DFT results

CoFeNi3Pt4 in Cm by EAM (force field) => average volume per atom 12 Å^3/atom